Crystal; Symmetry; System; Method; Remark; Result
MoZrNb2O8; Pmm2; uniaxial strain ∥ [010]: +1.5%; PBEsol; -; uniaxial stress, positive in tension 3.483 GPa
Ba3Hf3Al2O2; P-4m2; -; r2SCAN+rVV10; doubtful: it includes the strain energy of another functional's geometry; formation energy -0.8 eV/atom